First-principles data

Q: What does rMS-RPBEl give for the (010) surface of Pt7Cu4 [P-1] (13.8 Å film)?
A: The work function is 5.00 eV.

Q: What does PBEsol give for Zr3In [P63/mmc]?
A: The density of states within about 0.2 eV of the Fermi level is 0.973 states/eV per atom, the shear modulus (Hill average) is 43.22 GPa, the Young's modulus (Hill average) is 114.0 GPa, the elastic constant C11 is 163.6 GPa, the elastic constant C12 is 86.98 GPa and the elastic constant C13 is 61.92 GPa.

Q: What does PBEsol give for a neutral barium vacancy (VBa) (site 2 of 5) in Ba3Ge4 [Cmmm] (28 atoms per supercell)?
A: The mean outward shift of the defect site's first shell of neighbours is -0.001 Å and the largest shift of a host atom is 0.209 Å.

Task: estimate the HSE06 result for As7Ge4SiZn4 [P1] (near pair) (remark: doubtful: it includes the strain energy of another functional's geometry).
Answer: interaction energy of the pair (negative for attraction) -0.136 eV

Task: estimate the r2SCAN+SOC result for a neutral zinc vacancy (VZn) (3-fold site) in Pt4Sr3Zn4 [Immm] (33 atoms per supercell).
Answer: density of states within about 0.4 eV of the Fermi level 0.336 states/eV per atom

Q: What does MACE-MPA-0 (machine-learned potential) give for Cu2La2O5 [C2/m]?
A: The shear modulus (Hill average) is 49.13 GPa, the Young's modulus (Hill average) is 128.9 GPa, the Poisson's ratio (Hill average) is 0.312, the longitudinal speed of sound in a polycrystal is 5.367 km/s, the transverse speed of sound in a polycrystal is 2.805 km/s and the elastic Debye temperature is 384.7 K.

Q: What does PBEsol give for ordered RbI0.25Cl1.75 [Amm2] (remark: doubtful: the cell and its end members may not have kept one structure)?
A: The energy of mixing from RbCl2 and RbI2 in the I4/mmm structure is 38.42 meV/atom.

Task: estimate the optPBE-vdW result for CaPb7Se8 [Fmm2] (near pair) (remark: doubtful: it includes the strain energy of another functional's geometry).
Answer: interaction energy of the pair (negative for attraction) -0.014 eV

Task: estimate the HSE06 result for AsAuBa2 [Fm-3m].
Answer: lattice constant a 5.653 Å, lattice constant b 5.653 Å, lattice constant c 7.994 Å, density 7.106 g/cm³, mean distance to the nearest neighbour 3.462 Å and mean distance from As to its 8 nearest neighbours 3.462 Å

Task: estimate the LDA result for a neutral Ga vacancy (site 2 of 3) in InGa3Al3P7 [R3m] (42-atom cell).
Answer: largest spin moment on one atom 0.190 μB

Experiment gives undoped SbSI (phase not stated) an optical gap of 1.88 eV (single crystal, light polarized parallel to spontaneous polarization, optical absorption).
Q: What does r2SCAN+rVV10 give for a bromine dopant on an iodine site (BrI) in SbSI (antimony sulfoiodide) [C2/m] (1 of 12 replaced)?
A: The theoretical widest gap near the Fermi level is 1.599 eV and the theoretical gap between filled and empty levels is 1.599 eV.

Q: What does r2SCAN give for Cs2CuMnI2Cl4 [Fmmm]?
A: The net moment is 0.40 μB/atom.

Task: estimate the LDA result for a (110) slab of Heusler Co2SnTi (t_film = 6.4 Å).
Answer: density of states within about 0.2 eV of the Fermi level 0.718 states/eV per atom and largest spin moment on one atom 0.002 μB

Q: What does PBEsol give for a phosphorus dopant on a silicon site (PSi) (site 2 of 2) in C5Nb2Si2Zr [P3m1] (1 of 8 replaced)?
A: The substitution energy is 0.94 eV.

Q: What does PBEsol give for a neutral titanium antisite on the lanthanum site (TiLa) in NaLaTi2O6 (sodium lanthanum titanate) [R3] (40 atoms per supercell) (remark: doubtful)?
A: The net spin moment of the cell is 0.316 μB and the largest spin moment on one atom is 0.031 μB.

Task: estimate the TASK result for S substituting for F in SrCrF4 [I4/mcm] (1 in 16).
Answer: net spin moment of the cell 15 μB and largest spin moment on one atom 3.860 μB